## Si2ON2 in Cmc21, interstitial B
r2SCAN meta-GGA results
Bader charge of the B atom (defect charge -3): -1.18 e

## cubic scandia, B incorporated on the O sublattice
r2SCAN meta-GGA results
remark: this charge state isn't settled
Bader charge of the B atom (defect charge +5): 2.42 e
Bader charge of the B atom (defect charge +3): 1.03 e
Bader charge of the B atom (defect charge +2): 0.99 e
Bader charge of the B atom (defect charge 0): -0.59 e
Bader charge of the B atom (defect charge -1): -1.03 e
Bader charge of the B atom (defect charge -3): -1.97 e

## YAG (Y3Al5O12) in Ia-3d, B on O's site
r2SCAN meta-GGA results
remark: this charge state isn't settled
Bader charge of the B atom (defect charge +5): 2.41 e
Bader charge of the B atom (defect charge +3): 1.04 e
Bader charge of the B atom (defect charge +2): 0.19 e
Bader charge of the B atom (defect charge 0): -1.23 e
Bader charge of the B atom (defect charge -1): -1.92 e
Bader charge of the B atom (defect charge -2): -2.33 e

## rutile germania in P4_2/mnm, interstitial B
r2SCAN meta-GGA results
Bader charge of the B atom (defect charge +3): 2.42 e
Bader charge of the B atom (defect charge +1): 1.76 e

## H-terminated 4H-SiC(000-1), neutral B atom on C's site, surface supercell of 0.98 nm²
r2SCAN+rVV10 results
Bader charge of the B atom (in the top atomic layer): -1.26 e
Bader charge of the B atom (in the third atomic layer): -2.56 e
Bader charge of the B atom (in the fifth atomic layer): -2.62 e
Bader charge of the B atom (in the top atomic layer, without that site's H): -2.04 e

## antimonselite (antimony triselenide), B incorporated on the Sb sublattice, Wyckoff position 4c, coordinated by 6 Se at an average distance of 2.95 Å
r2SCAN+rVV10 results
Bader charge of the B atom (defect charge 0): 0.91 e
Bader charge of the B atom (defect charge -2): 0.92 e